Simulation summary

## product complex of the gas-phase ligand exchange Al(CH3CH(CH3)O)(CH3)2 + In(CH3)3 → Al(CH3)3 + In(CH3CH(CH3)O)(CH3)2, spin singlet
PBE0-D3(BJ)//ωB97X-D3(BJ) results
remark: not checked against measurements
H − H(separated reactants) at 298 K: -104.0 kJ/mol

## product-side complex on the gas-phase ligand-exchange pathway from NbHF4 + AlH3 to NbH2F3 + AlH2F, spin singlet
PW6B95-D3(BJ)//ωB97X-D3(BJ) results
remark: not checked against measurements
H − H(separated reactants) at 298 K: -171.2 kJ/mol

## encounter complex for gas-phase conversion of ZrHCl3 and BH3 into ZrH2Cl2 and BH2Cl by ligand exchange, spin singlet
ωB97M-V//ωB97X-D3(BJ) results
remark: not checked against measurements
H − H(separated reactants) at 298 K: -206.4 kJ/mol

## pre-reactive complex for the protonolysis reaction MoI4 + N2H4 → Mo(NH2NH)I3 + HI in the gas phase, S = 1
r2SCAN-D4//ωB97X-D3(BJ) results
remark: not checked against measurements
H − H(separated reactants) at 298 K: -90.8 kJ/mol

## the reactant complex of the gas-phase protolysis WHCp2(OH) + H2O → WCp2(OH)2 + H2, singlet
ωB97M-V//ωB97X-D3(BJ) results
remark: not checked against measurements
H − H(separated reactants) at 298 K: -44.2 kJ/mol

## the reactant complex of the gas-phase ligand exchange Al(C2H5)Cl2 + Zn(C2H5)2 → Al(C2H5)2Cl + Zn(C2H5)Cl, singlet
r2SCAN-D4//ωB97X-D3(BJ) results
remark: not checked against measurements
H − H(separated reactants) at 298 K: -28.9 kJ/mol

## the product complex of the gas-phase ligand exchange ZrCl4 + Al(N(CH3)2)3 → Zr(N(CH3)2)Cl3 + Al(N(CH3)2)2Cl, singlet
PBE0-D3(BJ)//ωB97X-D3(BJ) results
remark: not checked against measurements
H − H(separated reactants) at 298 K: -194.1 kJ/mol

## pre-reactive complex of the abstraction RuH2(PF3)4 + NH2 → RuH(PF3)4 + NH3 in the gas phase, doublet spin state
PW6B95-D3(BJ)//ωB97X-D3(BJ) results
remark: not checked against measurements
H − H(separated reactants) at 298 K: -13.6 kJ/mol

## pre-reactive complex for the protonolysis reaction ZrCl2F2 + HF → ZrClF3 + HCl in the gas phase, spin singlet
r2SCAN-D4//ωB97X-D3(BJ) results
remark: not checked against measurements
H − H(separated reactants) at 298 K: -36.3 kJ/mol

## reactant complex of the gas-phase ligand exchange TaH3Cp2 + AlCl3 → TaH3CpCl + AlCpCl2, spin singlet
r2SCAN-D4//ωB97X-D3(BJ) results
remark: not checked against measurements
H − H(separated reactants) at 298 K: -125.6 kJ/mol

## encounter complex for gas-phase conversion of TaH3Cl2 and AlH3 into TaH4Cl and AlH2Cl by ligand exchange, spin singlet
r2SCAN-D4//ωB97X-D3(BJ) results
remark: not checked against measurements
H − H(separated reactants) at 298 K: -158.8 kJ/mol

## product complex of the gas-phase oxygen transfer Ir(hfac)(CO)2 + N2O → IrO(hfac)(CO)2 + N2, singlet; hfac: hexafluoroacetylacetonate
r2SCAN-D4//ωB97X-D3(BJ) results
remark: not checked against measurements; spin-contaminated
H − H(separated reactants) at 298 K: 98.5 kJ/mol

## reactant complex of the gas-phase insertion NbH3Cp2 + SiCl2 → NbH2(SiHCl2)Cp2, spin singlet
PBE0-D3(BJ)//ωB97X-D3(BJ) results
remark: not checked against measurements
H − H(separated reactants) at 298 K: -93.6 kJ/mol

## product-side complex on the gas-phase ligand-exchange pathway from CoCl2 + SiH2I2 to CoClI + SiH2ClI, spin-3/2 state
PW6B95-D3(BJ)//ωB97X-D3(BJ) results
remark: not checked against measurements
H − H(separated reactants) at 298 K: -81.4 kJ/mol

## product complex of the gas-phase protolysis Nb((CH3)3CN)(N(CH3)2)3 + CH3CH(CH3)OH → Nb(CH3CH(CH3)O)((CH3)3CN)(N(CH3)2)2 + HN(CH3)2, spin singlet
r2SCAN-D4//ωB97X-D3(BJ) results
remark: not checked against measurements
H − H(separated reactants) at 298 K: -110.1 kJ/mol

## the reactant complex of the gas-phase ligand exchange Pt(acac)2 + BCl3 → Pt(acac)Cl + BCl2OC(CH3)(CHC(CH3)(O)), singlet; acac: acetylacetonate
PW6B95-D3(BJ)//ωB97X-D3(BJ) results
remark: not checked against measurements
H − H(separated reactants) at 298 K: -13.1 kJ/mol

## the reactant complex of the gas-phase oxidative addition Pt(acac)2 + CH3OH → PtH(CH3O)(acac)2, singlet; acac: acetylacetonate
PBE0-D3(BJ)//ωB97X-D3(BJ) results
remark: not checked against measurements
H − H(separated reactants) at 298 K: -28.1 kJ/mol

## intermediate complex in the ligand exchange RhCl3 + Ga(CH3)3 → Rh(CH3)Cl2 + Ga(CH3)2Cl in the gas phase, singlet spin state, old bonds retained alongside the new
ωB97M-V//ωB97X-D3(BJ) results
remark: not checked against measurements; a ground state's spin is unsure
H − H(separated reactants) at 298 K: -133.7 kJ/mol

## the reactant complex of the gas-phase ligand exchange NbH3Cp2 + Zn(C2H5)2 → NbH2(C2H5)Cp2 + ZnH(C2H5), singlet
r2SCAN-D4//ωB97X-D3(BJ) results
remark: not checked against measurements
H − H(separated reactants) at 298 K: -47.2 kJ/mol

## product complex of the gas-phase ligand exchange Sc(Me-amd)Cp2 + AlCl3 → ScCp2Cl + Al(Me-amd)Cl2, singlet; Me-amd: N,N'-dimethylacetamidinate
r2SCAN-D4//ωB97X-D3(BJ) results
remark: not checked against measurements
H − H(separated reactants) at 298 K: -179.5 kJ/mol

## reactant-complex minimum on the gas-phase potential energy surface for the protolysis InF3 + (CH3)2NNH2 → In(CH3N(CH3)NH)F2 + HF, spin singlet
PW6B95-D3(BJ)//ωB97X-D3(BJ) results
remark: not checked against measurements
H − H(separated reactants) at 298 K: -149.8 kJ/mol

## pre-reactive complex for the protonolysis reaction CuCl + CH3CH2OH → Cu(CH3CH2O) + HCl in the gas phase, spin singlet
ωB97M-V//ωB97X-D3(BJ) results
remark: not checked against measurements
H − H(separated reactants) at 298 K: -121.2 kJ/mol

## exit-channel complex of the protolysis WH3(O)F(g) + H2(g) → WH4(O)(g) + HF(g), spin singlet
PW6B95-D3(BJ)//ωB97X-D3(BJ) results
remark: not checked against measurements
H − H(separated reactants) at 298 K: 133.9 kJ/mol

## the product complex of the gas-phase ligand exchange ReCl5 + AlI3 → ReCl4I + AlClI2, triplet
ωB97M-V//ωB97X-D3(BJ) results
remark: not checked against measurements; strong spin-orbit coupling is left out
H − H(separated reactants) at 298 K: -114.3 kJ/mol

## the reactant complex of the gas-phase protolysis MoCp2Cl2 + HI → MoCpCl2I + CpH, singlet
PW6B95-D3(BJ)//ωB97X-D3(BJ) results
remark: not checked against measurements
H − H(separated reactants) at 298 K: -35.8 kJ/mol

## pre-reaction complex for the gas-phase abstraction reaction Ga(C2H5)3 + Cl → Ga(CH3CH)(C2H5)2 + HCl, doublet spin state
PBE0-D3(BJ)//ωB97X-D3(BJ) results
remark: not checked against measurements
H − H(separated reactants) at 298 K: -215.3 kJ/mol

## product complex of the gas-phase ligand exchange Rh(acac)(cod) + BCl3 → Rh(cod)Cl + BCl2OC(CH3)(CHC(CH3)(O)), singlet; acac: acetylacetonate, cod: 1,5-cyclooctadiene
ωB97M-V//ωB97X-D3(BJ) results
remark: not checked against measurements
H − H(separated reactants) at 298 K: -150.2 kJ/mol

## pre-reactive complex for the protonolysis reaction Ta(CH3O)Br4 + CH3OH → Ta(CH3O)2Br3 + HBr in the gas phase, spin singlet
PW6B95-D3(BJ)//ωB97X-D3(BJ) results
remark: not checked against measurements
H − H(separated reactants) at 298 K: -87.8 kJ/mol

## reactant complex of the gas-phase abstraction Rh(MeCp)(chd) + OH → Rh(cyclo[C(CH2)CHCHCHCH])(chd) + H2O, doublet; chd: 1,3-cyclohexadiene
PBE0-D3(BJ)//ωB97X-D3(BJ) results
remark: not checked against measurements
H − H(separated reactants) at 298 K: -71.2 kJ/mol

## pre-reactive complex for the protonolysis reaction TaBr5 + PH3 → Ta(PH2)Br4 + HBr in the gas phase, spin singlet
r2SCAN-D4//ωB97X-D3(BJ) results
remark: not checked against measurements
H − H(separated reactants) at 298 K: -62.1 kJ/mol

## the product complex of the gas-phase abstraction MoCl4 + GeH3 → MoCl3 + GeH3Cl, quartet
PBE0-D3(BJ)//ωB97X-D3(BJ) results
remark: not checked against measurements
H − H(separated reactants) at 298 K: -96.6 kJ/mol

## reactant complex of the gas-phase protolysis Ti(N(CH3)2)2Cl2 + HCOOH → Ti(N(CH3)2)2(HCOO)Cl + HCl, spin singlet
r2SCAN-D4//ωB97X-D3(BJ) results
remark: not checked against measurements
H − H(separated reactants) at 298 K: -42.8 kJ/mol